Calculated properties

[HSE06] cubic Y2O3, W_i (remark: a lower state may be missing; a charge may not be stable; this method missed its lab check on levels): spectral width of the emission at T = 300 K (h⁺ capture, initial q = +2) = 0.61 eV
[HSE06] sellaite (MgF2), Cu_i (remark: a lower state may be missing; this method missed its lab check on levels): luminescence band width at 300 K for capture of an electron by the defect with charge +2 = 0.97 eV
[HSE06] ordered Hf0.5Zr0.5O2 (Cmmm), Al_i (remark: a lower state may be missing; this method missed its lab check on levels): spectral width of the emission at T = 300 K (h⁺ capture, initial q = +2) = 0.67 eV
[HSE06] B-Nb2O5 (C2/c), interstitial Ti (remark: a lower state may be missing; this method missed its lab check on levels): spectral width of the emission at T = 300 K (h⁺ capture, initial q = +3) = 0.74 eV
[HSE06] wurtzite BeO (P63mc), P on O's site (remark: not checked against measurements): luminescence band width at 300 K for capture of an electron by the defect with charge 0 = 0.85 eV
[DD-RSH-CAM] cubic GaAs, O_As (remark: a charge may not be stable; this method missed its lab check on levels): spectral width of the emission at T = 300 K (h⁺ capture, initial q = 0) = 0.35 eV
[DD-RSH-CAM] B-Ta2O5 (C2/c), interstitial Ru (remark: a lower state may be missing; this method missed its lab check on levels): spectral width of the emission at T = 300 K (h⁺ capture, initial q = +2) = 0.68 eV
[DD-RSH-CAM] ferroelectric LiNbO3 (R3c), Sn on Nb's site (remark: a charge may not be stable; this method missed its lab check on levels): luminescence band width at 300 K for capture of an electron by the defect with charge 0 = 0.81 eV
[HSE06] zinc-blende AlP, As_Al: luminescence band width at 300 K for capture of an electron by the defect with charge +2 = 0.31 eV
[HSE06] BN (F-43m), Y_B (remark: not converged with the cell's size): luminescence band width at 300 K for capture of an electron by the defect with charge +1 = 0.61 eV
[HSE06] tetragonal HfO2, Nb_Hf (remark: this method missed its lab check on levels): spectral width of the emission at T = 300 K (h⁺ capture, initial q = 0) = 0.71 eV
[DD-RSH-CAM] rutile (TiO2), Ta_Ti (remark: this method missed its lab check on levels): spectral width of the emission at T = 300 K (h⁺ capture, initial q = 0) = 0.69 eV
[DD-RSH-CAM] zircon (ZrSiO4), As_O (remark: this method missed its lab check on levels): spectral width of the emission at T = 300 K (h⁺ capture, initial q = -1) = 0.66 eV
[HSE06] 4H-SiC, substitutional vanadium on the silicon site, substitutional site 2a, coordination number 4 with C ligands, mean bond length at the site 1.88 Å (remark: this method missed its lab check on levels): spectral width of the emission at T = 300 K (h⁺ capture, initial q = -1) = 0.46 eV
[DD-RSH-CAM] tetragonal PbTiO3 (P4mm), H_O, substitutional site 1b, coordination number 1 with Ti ligands, mean bond length at the site 1.76 Å (remark: this method missed its lab check on levels): spectral width of the emission at T = 300 K (h⁺ capture, initial q = 0) = 0.78 eV
[DD-RSH-CAM] diamond (C), H_i (remark: not checked against measurements): luminescence band width at 300 K for capture of an electron by the defect with charge +1 = 0.88 eV
[DD-RSH-CAM] α-Si3N4, Zn_i (remark: a lower state may be missing; this method missed its lab check on levels): luminescence band width at 300 K for capture of an electron by the defect with charge +2 = 0.68 eV
[DD-RSH-CAM] zinc-blende ZnSe, Sb_Se (remark: a charge may not be stable; this method missed its lab check on levels): luminescence band width at 300 K for capture of an electron by the defect with charge 0 = 0.38 eV
[HSE06] cristobalite-like GeSe2 (I-42d), substitutional vanadium on the germanium site (remark: this method missed its lab check on levels): luminescence band width at 300 K for capture of an electron by the defect with charge 0 = 0.33 eV
[DD-RSH-CAM] 2H-MoS2 (P63/mmc), Bi on S's site (remark: this method missed its lab check on levels): luminescence band width at 300 K for capture of an electron by the defect with charge 0 = 0.16 eV
[DD-RSH-CAM] ordered Ge0.25Si0.75 (P-4m2), Au_Si, ordered alloy, host site 2g (neighbors: 2 × Si, 2 × Ge, ⟨d⟩ = 2.38 Å) (remark: this method missed its lab check on levels): spectral width of the emission at T = 300 K (h⁺ capture, initial q = -1) = 0.16 eV
[HSE06] YAl3N4 (Cm), Cr on Y's site, an ordered alloy (remark: this method missed its lab check on levels): spectral width of the emission at T = 300 K (h⁺ capture, initial q = 0) = 0.63 eV
[HSE06] zinc-blende CdS (F-43m), interstitial Ti (remark: a lower state may be missing; this method missed its lab check on levels): spectral width of the emission at T = 300 K (h⁺ capture, initial q = +2) = 0.46 eV
[DD-RSH-CAM] periclase (MgO), Zn_Mg: luminescence band width at 300 K for capture of an electron by the defect with charge +1 = 0.77 eV